Computed values

scheelite-type BaMoO4 (space group I41/a) | DFT-r2SCAN | static dielectric constant κ 9 [experiment: static permittivity = 9.3 (ceramic, microwave frequency)]
double perovskite barium samarium tantalate (space group I4/m, No. 87) | DFT-r2SCAN | static dielectric constant κ 38 [experiment: Ba(Sm0.5Ta0.5)O3 (alloy): static permittivity = 34.3 (ceramic, at 7.7 GHz)]
Ag1 Bi1 P2 S6 (space group P2₁, No. 4) | DFT-r2SCAN | static dielectric constant κ 24
O6 Rb1 Te1 V1 (space group P4₁, No. 76) | DFT-r2SCAN | static dielectric constant κ 25
Hg2Ge2O5 (space group C2) | DFT-HSE06 | static dielectric constant κ 6
Ba1 Cs1 F3 (space group Cmcm, No. 63) | DFT-r2SCAN | static dielectric constant κ 9
Cu1 Dy3 Ge1 S7 (space group P6₃, No. 173) | DFT-r2SCAN | static dielectric constant κ 15
Al3 Cl16 Li3 Si1 (space group P-43n, No. 218) | DFT-r2SCAN | static dielectric constant κ 4
Sc2S3 (space group C2/m) | DFT-HSE06 | static dielectric constant κ 19
SnC2O4 (space group C2/c) | r²SCAN+rVV10 | static dielectric constant κ 10
Bi2 Li1 O6 Sb1 (space group R3, No. 146) | DFT-HSE06 | static dielectric constant κ 25
niobia (space group P2, No. 3) | DFT-HSE06 | static dielectric constant κ 33 [experiment: Nb2O5 (amorphous): static permittivity = 41.4 (ac value)]
Al3 Ca4 Ga3 O13 (space group P-43n, No. 218) | DFT-r2SCAN | static dielectric constant κ 7
sodium aurate (space group C2/m, No. 12) | DFT-HSE06 | static dielectric constant κ 8
Ba1 La2 O10 Ti3 (space group Cmcm, No. 63) | DFT-r2SCAN | static dielectric constant κ 77
rubidium metatitanate (space group Cmcm, No. 63) | DFT-r2SCAN | static dielectric constant κ 11